DFT results

| Formula | Symmetry | System | Method | Defect formation energy [eV] |
|---|---|---|---|---|
| Sc4In3N7 | Imm2 | neutral In-on-Sc antisite (site 2 of 4), 28-atom cell, from the pure elements | GGA-PBEsol | 4.22 |